GGA-PBEsol run on Tm₂Cd₄Zn₃ (C2/m, no. 12) finished: mean linear thermal expansion at 300 K in the full quasi-harmonic approximation by PBEsol = 21.0 10⁻⁶/K, share of the other modes' expansion at 300 K that stiffening modes cancel, by PBEsol = 0.0 %, mismatch with 21 × 10⁻⁶/K of the mean linear thermal expansion at 300 K by PBEsol = 2.7 10⁻⁶/K
GGA-PBEsol run on Mg₂Rh₅SiB₂ (P4/mbm, no. 127) finished: mean linear thermal expansion at 300 K in the full quasi-harmonic approximation by PBEsol = 9.3 10⁻⁶/K, share of the other modes' expansion at 300 K that stiffening modes cancel, by PBEsol = 0.0 %
GGA-PBEsol run on Ac₄Ir₃ (I-43d, no. 220) finished: mean linear thermal expansion at 300 K in the full quasi-harmonic approximation by PBEsol = 13.7 10⁻⁶/K, share of the positive part of the expansion at 300 K that modes with a negative Grüneisen parameter cancel, by PBEsol = 0.0 %
PBEsol, fully quasi-harmonic run on NbBeSi (P63/mmc) finished: mean linear thermal expansion at 300 K in the full quasi-harmonic approximation by PBEsol = 8.1 10⁻⁶/K
PBEsol, fully quasi-harmonic run on Y3PaC2H4 (P-3m1) finished: mean linear thermal expansion at 300 K in the full quasi-harmonic approximation by PBEsol = 6.6 10⁻⁶/K
PBEsol, fully quasi-harmonic run on ScCu₂Si₂ (I4/mmm, no. 139) finished: mean linear thermal expansion at 300 K in the full quasi-harmonic approximation by PBEsol = 12.1 10⁻⁶/K
GGA-PBEsol run on DyRh₂Sn (I4/mmm, no. 139) finished: mean linear thermal expansion at 300 K in the full quasi-harmonic approximation by PBEsol = 12.1 10⁻⁶/K, share of the positive part of the expansion at 300 K that modes with a negative Grüneisen parameter cancel, by PBEsol = 0.0 %
GGA-PBEsol run on ScReAl (Imma, no. 74) finished: mean linear thermal expansion at 300 K in the full quasi-harmonic approximation by PBEsol = 8.5 10⁻⁶/K, share of the other modes' expansion at 300 K that stiffening modes cancel, by PBEsol = 0.0 %
GGA-PBEsol run on Mg₂Zn₃Si₄As₉ (C2, no. 5) finished: mean linear thermal expansion at 300 K in the full quasi-harmonic approximation by PBEsol = 5.9 10⁻⁶/K, share of the other modes' expansion at 300 K that stiffening modes cancel, by PBEsol = 26 %
GGA-PBEsol run on CsCl-type YbAg finished: mean linear thermal expansion at 300 K in the full quasi-harmonic approximation by PBEsol = 20.3 10⁻⁶/K, share of the other modes' expansion at 300 K that stiffening modes cancel, by PBEsol = 1 %
PBEsol, fully quasi-harmonic run on Al₃B₄N (Cm, no. 8) finished: mean linear thermal expansion at 300 K in the full quasi-harmonic approximation by PBEsol = 5.6 10⁻⁶/K
PBEsol, fully quasi-harmonic run on LiScHf₂N₄ (I-4m2, no. 119) finished: mean linear thermal expansion at 300 K in the full quasi-harmonic approximation by PBEsol = 10.2 10⁻⁶/K
GGA-PBEsol run on spinel CuTi₂S₄ (Fd-3m, no. 227) finished: mean linear thermal expansion at 300 K in the full quasi-harmonic approximation by PBEsol = 9.5 10⁻⁶/K, share of the other modes' expansion at 300 K that stiffening modes cancel, by PBEsol = 2 %
PBEsol, fully quasi-harmonic run on ZrAuAl (F-43m, no. 216) finished: mean linear thermal expansion at 300 K in the full quasi-harmonic approximation by PBEsol = 7.8 10⁻⁶/K
GGA-PBEsol run on LuMoC₂ (Pnma, no. 62) finished: mean linear thermal expansion at 300 K in the full quasi-harmonic approximation by PBEsol = 6.0 10⁻⁶/K, share of the other modes' expansion at 300 K that stiffening modes cancel, by PBEsol = 0.0 %
PBEsol, fully quasi-harmonic run on CuZn₃ (Cmcm, no. 63) finished: mean linear thermal expansion at 300 K in the full quasi-harmonic approximation by PBEsol = 24.4 10⁻⁶/K
PBEsol, fully quasi-harmonic run on AlGe₃Si₆ (Imm2, no. 44) finished: mean linear thermal expansion at 300 K in the full quasi-harmonic approximation by PBEsol = 2.5 10⁻⁶/K
GGA-PBEsol run on Mg₂Co₅SiB₂ (P4/mbm, no. 127) finished: mean linear thermal expansion at 300 K in the full quasi-harmonic approximation by PBEsol = 9.5 10⁻⁶/K, share of the other modes' expansion at 300 K that stiffening modes cancel, by PBEsol = 0.0 %
GGA-PBEsol run on yttrium platinum antimonide (P6₃mc, no. 186) finished: mean linear thermal expansion at 300 K in the full quasi-harmonic approximation by PBEsol = 11.8 10⁻⁶/K, share of the positive part of the expansion at 300 K that modes with a negative Grüneisen parameter cancel, by PBEsol = 0.0 %
GGA-PBEsol run on ordered Ba₀.₇₅Sr₀.₂₅ (P6₃/mmc, no. 194) finished: mean linear thermal expansion at 300 K in the full quasi-harmonic approximation by PBEsol = 21.4 10⁻⁶/K, share of the other modes' expansion at 300 K that stiffening modes cancel, by PBEsol = 0.0 %
GGA-PBEsol run on C15 LuCo₂ finished: mean linear thermal expansion at 300 K in the full quasi-harmonic approximation by PBEsol = 11.9 10⁻⁶/K, share of the other modes' expansion at 300 K that stiffening modes cancel, by PBEsol = 0.0 %